Simulation summary

| crystal | symmetry | system | method | result |
|---|---|---|---|---|
| Ba3Zr2S7 | Pnma | - | r²SCAN+rVV10 | density 4.30 g/cm³; energy above competing phases 8 meV/atom; cohesive energy 5.55 eV/atom |
| L10 FePd | - | - | DFT (r2SCAN) | density 9.83 g/cm³; energy above competing phases 4 meV/atom; cohesive energy 4.49 eV/atom; states at Fermi level 0.61 per eV per atom |
| Al4OSi6Sr10 | Immm | - | DFT (r2SCAN) | density 3.26 g/cm³; energy above competing phases 11 meV/atom; cohesive energy 3.73 eV/atom; states at Fermi level 0.16 per eV per atom |
| C4Ge5Mn15 | P4/m | - | DFT (r2SCAN) | density 6.46 g/cm³; energy above competing phases 45 meV/atom; cohesive energy 4.20 eV/atom; states at Fermi level 0.42 per eV per atom |
| Cu15O8 | R-3m | - | DFT (r2SCAN) | density 6.14 g/cm³; energy above competing phases 51 meV/atom; cohesive energy 4.01 eV/atom; states at Fermi level 0.43 per eV per atom |
| MoRe2As7 | I4/mmm | no spin | r²SCAN+rVV10 | density 9.78 g/cm³; cohesive energy 4.52 eV/atom |
| Co3Hf2Nb | R-3m | - | DFT (r2SCAN) | density 11.56 g/cm³; cohesive energy 5.74 eV/atom; states at Fermi level 0.89 per eV per atom |
| CdPb4Te5 | I4/m | - | r²SCAN+rVV10 | density 7.98 g/cm³; energy above competing phases 34 meV/atom; cohesive energy 3.09 eV/atom |
| LiO6Rh3 | Pnma | - | DFT (r2SCAN) | density 6.40 g/cm³; energy above competing phases 19 meV/atom; cohesive energy 4.63 eV/atom; states at Fermi level 0.19 per eV per atom |
| N13Nb12 | I-4m2 | - | DFT (r2SCAN) | density 8.03 g/cm³; energy above competing phases 34 meV/atom; cohesive energy 6.86 eV/atom; states at Fermi level 0.19 per eV per atom |
| Co5GaSb2 | P6_3mc | - | DFT (r2SCAN) | density 8.47 g/cm³; energy above competing phases 201 meV/atom; cohesive energy 3.84 eV/atom; states at Fermi level 0.45 per eV per atom |
| As13Ho14Si3 | P-3m1 | - | DFT (r2SCAN) | density 7.96 g/cm³; energy above competing phases 37 meV/atom; states at Fermi level 0.12 per eV per atom |
| IrNiSb2 | Pnnm | - | DFT (r2SCAN) | density 11.14 g/cm³; cohesive energy 4.50 eV/atom; states at Fermi level 0.41 per eV per atom |
| NaBi4S7 | P-3m1 | - | r²SCAN+rVV10 | density 5.99 g/cm³; energy above competing phases 95 meV/atom; cohesive energy 3.22 eV/atom; states at Fermi level 0.49 per eV per atom |
| CMoNZr2 | Pmma | - | DFT (r2SCAN) | density 7.59 g/cm³; energy above competing phases 19 meV/atom; cohesive energy 7.09 eV/atom; states at Fermi level 0.34 per eV per atom |
| Al2CsSbTe2 | P-4m2 | - | optB86b-vdW | density 4.58 g/cm³; energy above competing phases 37 meV/atom |